Task: estimate the r2SCAN result for the Cr2DySi2 (001) surface in I4/mmm, no. 139 (terminated by a half-occupied layer of Dy, with Si beneath).
Answer: displacement of surface dysprosium atoms away from the middle of the slab -0.26 Å